Computed values

Task: estimate the DFT (PBEsol) result for the (0001) surface of Co in P63/mmc (unreconstructed) (remark: not checked against measurements).
Answer: surface energy 2.5 J/m²
Measurements on Co (Fm-3m) find a mean surface energy of 2.282 J/m² (high temperature, near melting point).

Task: estimate the PW6B95-D3(BJ)//ωB97X-D3(BJ) result for the gas-phase addition reaction of MoOCl4 with HBr giving Mo(OH)BrCl4 (remark: not checked against measurements).
Answer: reaction enthalpy at 298 K 61.9 kJ/mol

Task: estimate the PBEsol ΔSCF on r2SCAN+rVV10 geometries result for a surface O atom (bonded to Si, and to Ta of the adsorbate; accepting an H bond from O; 0.2 Å below the adsorbate-free surface's top heavy atom; one of 2 alike) beside the adsorbed product of the step O-H* + O-Ta(NMe2)4* → (O)2Ta(NMe2)3* + HNMe2 (earlier: Ta(NMe2)5 binds at O-H and loses NMe2 as HNMe2) on amorphous SiO2 with 4.1 OH per nm² (coverage 0.69 per nm²) (remark: its lab check passed, but had no case like this; one small patch, and a learned potential made the glass; the surface is metastable, as it has a lower form; the product may have lower forms).
Answer: core-level O 1s binding energy (from the vacuum level of the adsorbate-free surface, calibrated to one measured line) 536.45 eV and core-level O 1s binding-energy shift (relative to the substrate's own line) -1.71 eV

Task: estimate the optB88-vdW//rev-vdW-DF2 result for the reaction MoP(PF3)3* → MoP(PF3)2* + PF3* on Mo/N-terminated β-Mo2N(001) (remark: the same calculation in rev-vdW-DF2 missed its lab check; the program warned about an electronic state; only an estimate, as no saddle converged; the top lies below the separated reactants or products).
Answer: activation barrier from the adsorbed reactant 0.24 eV

Task: estimate the r2SCAN+rVV10 on rescaled rev-vdW-DF2 geometries result for inward diffusion of B at the Si-terminated PtSi(011) surface (axes b < a < c, 1.3 B atoms/nm², from its most stable site up to 2.37 Å deep to that 2.37 to 4.73 Å deep) (remark: not checked against measurements; a host atom moved far off its site).
Answer: overall barrier (without zero-point energy) 1.41 eV

Task: estimate the HSE06 hybrid DFT result for interstitial O in amorphous Ga2O3 (at a site where it rests at charge 0 as a peroxide ion, with O bonded to Ga at 1.97 Å, Ga at 1.98 Å, and O bonded to Ga at 1.94 Å, Ga at 1.95 Å) (remark: a learned potential made the glass; not checked against measurements, and a related check on crystals missed; a single hole may be bound too weakly; one site in one model; includes a lasting rearrangement of the glass).
Answer: effective correlation energy U -0.76 eV

Task: estimate the rev-vdW-DF2 result for an ordered monolayer of the carboxylic acid C8H8O2 (R-COOH → RCOO* + ½ H2, R = benzyl) on bare Rh(111) surface (4.6 molecules/nm², 2 per cell) (remark: this kind of calculation missed its lab check; such changes were mostly too negative).
Answer: change in work function on coating -1.49 eV

Task: estimate the r2SCAN+rVV10 result for a lone Bi ad-atom on Hf(0001) (remark: this method missed its lab check on barriers; the slab's magnetism may be an artefact).
Answer: hopping diffusion barrier in the easiest direction 0.121 eV

Task: estimate the rev-vdW-DF2 result for the reaction Ru(Me-amd)2(CO)2* → Ru(CH3NC(CH3)NCH2)(Me-amd)(CO)2* + H* on Ru(10-15) precovered with 5.9 Al per nm² (1.69 nm² cell, Me-amd: N,N'-dimethylacetamidinate) (remark: this method missed its lab check on clean surfaces' barriers; it binds differently on the clean surface).
Answer: energy of the transition state less that on the clean surface, both relative to the gas 1.52 eV

Task: estimate the DD-PBE0 result for F_i defect in amorphous Ga-Zn oxide, cation ratio Ga:Zn = 2:1 (mean across sites, EF at CBM, reservoir ½F2) (remark: a learned potential made the glass; not checked against measurements).
Answer: formation energy (charge -1) -4.22 eV

Task: estimate the rev-vdW-DF2 result for boron interstitial in the subsurface region of Ir(100) (most stable subsurface site at depths of 2.15 to 4.3 Å, 1.7 B per nm²) (remark: the real surface reconstructs, unlike this one).
Answer: height of B above the clean surface's top atoms -3.68 Å, distance from B to the nearest Ir 2.06 Å and Bader charge of B 0.36 e

Q: What does r2SCAN meta-GGA give for an O atom (bonded to 3 In and 1 Zn; 3.77 Å from the defect) at an O vacancy with one H 3.4 Å away (charge -1; as H on metal; the missing O was bonded to 3 In and 1 Zn; the metals nearest to the vacant site are In at 1.7 Å, Zn at 2.0 Å, Zn at 2.2 Å, Zn at 2.7 Å and Zn at 3.0 Å) in non-crystalline In-Zn oxide of metal composition In:Zn = 1:3 (remark: such values missed their lab check; a learned potential made the glass; it may ionize in a larger cell; metals trap two of the electrons, and in HSE06 such forms are almost never as stable as charge +1; the sign means little, as η is near 1)?
A: The quadrupole coupling C_Q of ¹⁷O is -3.80 MHz and the field-gradient asymmetry η is 0.97.

Task: estimate the HSE06 on r2SCAN geometries result for an O atom (bonded to 4 In at 2.10 to 2.62 Å) in amorphous In-Ga-Zn oxide (In:Ga:Zn = 4:1:1) (defect-free, quenched sample 6) (remark: such values missed their lab check; a learned potential made the glass).
Answer: quadrupole coupling C_Q of ¹⁷O 1.92 MHz

Task: estimate the DD-RSH-CAM result for P on In's site in InAl3As4 in P-43m (an ordered alloy).
Answer: highest stable charge 2 e and lowest stable charge -1 e

Q: What does RPBE//r2SCAN+rVV10 give for the reaction O-H* + InEt3 → O-InEt2* + C2H6 (first ligand exchange) on amorphous InGaZnO4 surface with 6.9 OH groups per square nanometer (cell area 1.16 nm²) (remark: r2SCAN+rVV10 missed its lab check on barriers; one patch of a glass that a learned potential made)?
A: The activation barrier (from the adsorbed state) is 0.32 eV, the transition-state energy (relative to the separated reactants) is 0.49 eV, the reverse barrier (from the adsorbed products) is 1.49 eV and the overall barrier (largest rise from any state to a later one, desorption included) is 0.49 eV.

Task: estimate the DD-RSH-CAM result for Ir on Pb's site in tetragonal PbTiO3 in P4mm (remark: spin-orbit coupling matters here, and is left out; less sure for a partly filled d or f shell).
Answer: transition level above valence band (+2/+1) 0.82 eV, transition level below conduction band (+2/+1) 3.04 eV, transition level above valence band (+1/0) 1.41 eV, transition level below conduction band (+1/0) 2.45 eV, transition level above valence band (0/-1) 1.80 eV and transition level below conduction band (0/-1) 2.06 eV